According to r2SCAN, Zn2ZrO4 (space group Pc) has a volume of 11.6 A^3/atom.
At the r2SCAN+rVV10 level, AcSbS3 (space group #14) shows a volumetric mass density of 5.80 g/cm3, a formation energy ΔEcp relative to the most competing phases of -49 meV per atom and a crystal binding energy relative to isolated atoms of 4.66 eV/atom.
At the r2SCAN level, Zn3Ba2Se5 (space group #119) shows a calculated minimum vertical gap between the valence and conduction bands of 1.69 eV.
According to r2SCAN+rVV10, HgBeTe2 (space group I-42d) has a G of 25 GPa and a modulus of elasticity in tension of 64 GPa.